Compound, Functional, Remark, Effective work function [eV]
"crystalline Nb3MoN4 gate electrode on HfO2, interfacial oxygen 4.5 nm⁻²", r2SCAN, a learned potential made the glass; this method failed its lab check, 4.945
Sn3V gate electrode on ZrO2, r2SCAN, a learned potential made the glass; this method failed a lab check: effective work function on HfO₂, 4.242
GaIr on amorphous ZrO2, r2SCAN, a learned potential made the glass; this method failed a lab check: effective work function on HfO₂, 4.282
"crystalline TaZr gate electrode on ZrO2, interfacial oxygen 4.5 nm⁻²", r2SCAN, a learned potential made the glass; this method failed its lab check, 3.598
"largely disordered TiTl gate electrode on Al2O3, interfacial oxygen 4.5 nm⁻²", r2SCAN, a learned potential made the glass; this method failed its lab check, 4.211
"crystalline MoTaC2 gate electrode on Al2O3, interfacial oxygen 2 nm⁻²", r2SCAN, a learned potential made the glass; this method failed its lab check, 5.284
crystalline V gate electrode on Al2O3, r2SCAN, a learned potential made the glass; this method failed its lab check, 3.811
Nb3Be gate electrode on HfO2, r2SCAN, a learned potential made the glass; this method failed a lab check: effective work function on HfO₂, 3.663